When Sn-doped Σ9 (114)[1-10] symmetric tilt grain boundary of fcc Ir (substituting for Ir 0.9 Å from the boundary plane, one solute atom per 1.25 nm²) is calculated with DFT (r2SCAN) (remark: this method missed its lab check), the segregation energy from substitutional solution in bulk iridium (negative when the solute is bound) is -1.07 eV.